r2SCAN+rVV10 predicts that the etch step CH2F2(g) → CH2F (on 1 O) + F (on 2 Ga), with the surface's O-Ga formed (CH2F2 breaking its C-F bond) on β-Ga2O3(010) (clean surface) (1.37 nm² supercell) (remark: not checked against measurements; the surface is metastable, as it has a lower form) has a reactant adsorption energy (negative if bound) of -0.88 eV and an energy of the product state with respect to the non-interacting reactants of -2.47 eV.